Crystal, Symmetry, Case, Functional, Remark, Result
Pd4CuIn intermetallic, "P3m1, #156", on the lattice of Ag4CuIn, DFT-PBEsol, -, ab-plane ρ × λ 8.178 10⁻¹⁶ Ω m²; ρλ product along [001] 20.81 10⁻¹⁶ Ω m²
CuGeSbTe, "R3m, #160", -, HISS, -, mean atomic volume 26.9 Å³/atom
Ba5PbSr2Ta4O18, "P-6, #174", -, DFT-PBEsol, -, mean atomic volume 16.2 Å³/atom
Hf2SnS2Se4, "P3m1, #156", -, r²SCAN+D3(BJ), without LO-TO splitting, highest phonon wavenumber at q = 0 (without LO–TO splitting) 331 cm^-1
Al4PAs2Sb, "P-42m, #111", on the lattice of Ga4PAs2Sb, DFT-r2SCAN, -, theoretical band-gap energy 0.97 eV
yttrium aluminum indium oxide Y3AlIn2O9, "Cc, #9", -, DFT-HSE06, -, theoretical band-gap energy 4.09 eV
GeSiCSn, "P3m1, #156", -, DFT-r2SCAN, -, mean atomic volume 18.5 Å³/atom
CoNi2, I4/mmm, -, EAM (force field), -, mean atomic volume 11.8 Å³/atom
Zn4SeSPo2, "I-4, #82", +3% uniaxial strain along [110], HSEsol, without LO-TO splitting, highest phonon wavenumber at q = 0 (without LO–TO splitting) 286 cm^-1
MgHg3SeTe3, "R3m, #160", -0.8% biaxial strain in the (0001) plane, SOGGA, -, lowest zone-center optical phonon frequency (negative if imaginary) 16.50 cm^-1
iridium platinum germanide IrPtGe4, "P4/mmm, #123", -, MACE-MPA-0 (machine-learned potential), -, arithmetic mean of the Voigt and Reuss shear moduli 27.00 GPa; modulus of elasticity (Hill average) 75.89 GPa; single-crystal elastic constant C11 166.4 GPa; single-crystal elastic constant C12 114.2 GPa; single-crystal elastic constant C13 117.3 GPa; single-crystal elastic constant C33 168.5 GPa
CaAlNbIr2 intermetallic, "I-4m2, #119", -, DFT-PBEsol, -, lowest zone-center optical phonon frequency (negative if imaginary) 119.2 cm^-1; phonon resistivity ρph perpendicular to c at room temperature 51.07 micro-ohm cm; 300 K lattice-scattering resistivity along c 43.73 micro-ohm cm; dimensionless electron–phonon coupling λel-ph 0.493; electron mean free path λ (300 K) 3.462 nm
cobalt silicide CoSi, "Immm, #71", +1.12% shear strain between [010] and [001], GFN1-xTB (tight binding), -, strain energy per atom 0.607 meV/atom; τ_shear 1.420 GPa
Sb4Se4TeS, "P2/m, #10", "-1.5% biaxial strain in the (001) plane, other dimensions held", r²SCAN+D3(BJ), -, "strain energy per atom 4.470 meV/atom; average in-plane normal stress (+ tensile, − compressive) -1.790 GPa"
Nb4Se7S, "P3m1, #156", -, r²SCAN+D3(BJ), -, mean atomic volume 21.6 Å³/atom
Al3B2Sb5, "Imm2, #44", -, DFT-HSE06, -, theoretical band-gap energy 0.84 eV
gold indium phosphide Au5InP, "P4/mmm, #123", -, DFT-PBEsol, -, lowest zone-center optical phonon frequency (negative if imaginary) 41.37 cm^-1; phonon resistivity ρph perpendicular to c at room temperature 28.54 micro-ohm cm; 300 K lattice-scattering resistivity along c 39.88 micro-ohm cm; dimensionless electron–phonon coupling λel-ph 0.972; electron mean free path λ (300 K) 4.236 nm
Nb6ReAl, Pm-3, -, PET-MAD-S 1.6 (machine-learned potential), -, arithmetic mean of the Voigt and Reuss shear moduli 38.48 GPa; modulus of elasticity (Hill average) 106.2 GPa; single-crystal elastic constant C11 208.9 GPa; single-crystal elastic constant C12 117.2 GPa; single-crystal elastic constant C44 34.21 GPa; isotropic Poisson ratio (VRH) 0.380
Sc4Sb3Se, "Pm-3m, #221", -, DFT-r2SCAN, -, electron-phonon resistivity at 300 K 28.8 micro-ohm cm
barium indium gallium silicide Ba4In5GaSi2, "Imm2, #44", -, DFT-r2SCAN, doubtful: the cell and its end members may not have kept one structure, "energy of mixing ΔE_mix (reference states: Ba2Ga3Si and Ba2In3Si, both in space group P-6m2) -4.863 meV/atom"
Ba3SrMg4 intermetallic, "Im-3m, #229", -, DFT-HSE06, -, theoretical band-gap energy 0.00 eV
LiZrIrNi, F-43m, -, SevenNet-l3i5 (machine-learned potential), without LO-TO splitting, highest phonon wavenumber at q = 0 (without LO–TO splitting) 420 cm^-1
potassium magnesium cadmium phosphide K2MgCdP2, "P-4m2, #115", -, vdW-DF-C09, -, heat of formation -0.61 eV/atom
Pb2Nb2O7, C2/m, -, LAK, -, CBM effective mass 0.67 m0